Calculated properties

| Formula | Space group | Theory | ΔEf [eV/atom] |
|---|---|---|---|
| CaIr2GaSi | P4/nmm, no. 129 | PET-MAD-S 1.6 (machine-learned potential) | -0.89 |